{"formula": "tetragonal AlHf2Re", "sg": "P4/mmm", "case": "partner: sapphire(0001)", "xc": "r²SCAN+rVV10", "work of adhesion to sapphire(0001) (r2SCAN+rVV10) [J m-2]": 1.74}
{"formula": "B2 ScAl", "sg": "Pm-3m", "case": "partner: sapphire(0001)", "xc": "r²SCAN+rVV10", "work of adhesion to sapphire(0001) (r2SCAN+rVV10) [J m-2]": 3.24, "r2SCAN+rVV10 adhesion-to-cohesion ratio on (0001) sapphire": 0.88}
{"formula": "tetragonal PTi3", "sg": "I-4", "case": "partner: sapphire(0001)", "xc": "r²SCAN+rVV10", "work of adhesion to sapphire(0001) (r2SCAN+rVV10) [J m-2]": 1.90}
{"formula": "Zr3P", "sg": "Cmcm", "xc": "r²SCAN+rVV10", "work of adhesion to sapphire(0001) (r2SCAN+rVV10) [J m-2]": 1.98, "excess energy of the interface with α-alumina(0001) at the r²SCAN+rVV10 level [J m-2]": 2.13, "r2SCAN+rVV10 adhesion-to-cohesion ratio on (0001) sapphire": 0.50}